* dried amorphous SiO2, with strained, exposed Si and 1.4 free OH per nm², C atom (bonded to 3 H and Si; C-Si 1.85 Å) of intact adsorbed SiMe3(NHSiMe3), coverage 0.69 per nm²: r2SCAN ΔSCF on r2SCAN+rVV10 geometries (remark: not checked against measurements; one small patch, and a learned potential made the glass; the surface is metastable, as it has a lower form) core-level C 1s binding-energy shift (relative to C bonded to 3 H and Si in gaseous SiMe3(NHSiMe3)) 0.22 eV, initial-state part of the C 1s shift (relative to C bonded to 3 H and Si in gaseous SiMe3(NHSiMe3)) 0.94 eV, final-state (screening) part of the C 1s shift (relative to C bonded to 3 H and Si in gaseous SiMe3(NHSiMe3)) -0.72 eV
* bare α-Al2O3(0001), C atom (in C4H10Ga; bonded to 2 H, C and Ga) of reacted GaEt3 (split into C4H10Ga (on Al and O) and C2H5 (on Al)), coverage 0.73 per nm²: HSE06 ΔSCF on r2SCAN+rVV10 geometries (remark: not checked against measurements; other products may be lower) core-level C 1s binding-energy shift (relative to C bonded to 2 H, C and Ga in gaseous GaEt3) 0.26 eV
* Ru(0001)-(2×2) with 0.25 ML of O in hcp sites, C atom (bonded to 3 H and S) of intact adsorbed MeSH, adsorption density 0.99 nm⁻²: PBEsol ΔSCF on r2SCAN+rVV10 geometries (remark: not checked against measurements) core-level C 1s binding-energy shift (relative to C bonded to 3 H and S in gaseous MeSH, after adding the adsorbate-free surface's work function) -1.55 eV
* Mo(110) slab with a p(2×1) array of O adatoms in threefold-coordinated hollows (½ monolayer), C atom (in C6H8Ru; bonded to 2 H and 2 C; one of 2 alike) of reacted (benzene)(1,3-cyclohexadiene)ruthenium (split into C6H8Ru (on Mo and O) and C6H6 (with no bond to the surface)), adsorption density 0.89 nm⁻²: RPBE ΔSCF on r2SCAN+rVV10 geometries (remark: not checked against measurements; other products may be lower) core-level C 1s binding-energy shift (relative to C bonded to 2 H and 2 C in gaseous Ru(C6H6)(chd), after adding the adsorbate-free surface's work function) 0.00 eV